r²SCAN gives BaTa$_5$Ni$_3$ in R-3m a theoretical density of 12.58 g/cc, an E$_{compound}$ − E$_{competing}$ phases of 617 meV per atom, an atomization energy per atom of 5.81 eV atom⁻¹ and a density of states at the Fermi level of 0.92 per eV per atom.
r²SCAN predicts that MnAl$_2$VSe$_5$ in P3m1 has a theoretical density of 4.43 g/cc and an atomization energy per atom of 4.08 eV atom⁻¹.
r²SCAN predicts that ScTiPt$_2$ in P-1 has a theoretical density of 11.65 g/cc, an E$_{compound}$ − E$_{competing}$ phases of 3 meV per atom, an atomization energy per atom of 6.19 eV atom⁻¹ and a density of states at the Fermi level of 0.41 per eV per atom.
r²SCAN predicts that Li$_3$GeS$_2$ in P2/m has a theoretical density of 2.43 g/cc, an E$_{compound}$ − E$_{competing}$ phases of 40 meV per atom and an atomization energy per atom of 3.58 eV atom⁻¹.